Computed values

At the DD-RSH-CAM level, Se on Mo's site in 2H-MoSe2 [P63/mmc] (remark: further charges may be stable; The perfect crystal gains by a distortion that a defect or a carrier set off in another calculation, so it is probably unstable at 0 K, and these numbers are for the undistorted form) shows a (0/−1) level relative to the valence band maximum of 0.73 eV and a (0/−1) level's depth below the conduction band minimum of 0.72 eV.